DFT results

When Co4Ge3Sb6Se3 (space group R-3, #148) is calculated with r²SCAN, the G is 52 GPa and the modulus of elasticity is 130 GPa.
We ran r2SCAN+U on SnTiTl4O6 (space group Pmn21, #31) and found that its G is 14 GPa and its modulus of elasticity is 33 GPa.